Li2Ag4ZnPb (space group R-3m, no. 166) (-1.2% biaxial strain parallel to (0001)) was studied in PBE, where its strain along the (0001) plane normal equals 0.913 %.
Within PBEsol, ordered Ga0.5Al0.5As0.5Sb0.5 (space group R3m, no. 160) (+1.5% biaxial strain parallel to (0001)) is found to have a strain along the (0001) plane normal of -0.746 %.
Pt3SSe3Te2 (space group P3m1, no. 156) (+1.5% biaxial strain parallel to (0001)) was studied in PBE+D3(BJ), where its strain along the (0001) plane normal equals -2.025 %.
ordered Cd0.5Hg0.25Zn0.25S (space group P3m1, no. 156) (+0.8% biaxial strain parallel to (0001)) was studied in r2SCAN, where its strain along the (0001) plane normal equals -0.680 %.
Within PBEsol, In2SbBi (space group R3m, no. 160) (+0.8% biaxial strain parallel to (0001)) is found to have a strain along the (0001) plane normal of -0.570 %.
Within PBE+D3(BJ), CdCl2 (space group R-3m) (+3% biaxial strain in the (0001) plane) is found to have a strain along the (0001) plane normal of -3.077 %.
Ba3SrNb2O9 (space group P63/mmc) (-0.75% biaxial strain in the (0001) plane) was studied in r2SCAN, where its strain along the (0001) plane normal equals 0.672 %.
ordered Hf0.25Zr0.75N (space group P-6m2, no. 187) (-1.5% biaxial strain parallel to (0001)) was studied in PBEsol, where its strain along the (0001) plane normal equals 0.790 %.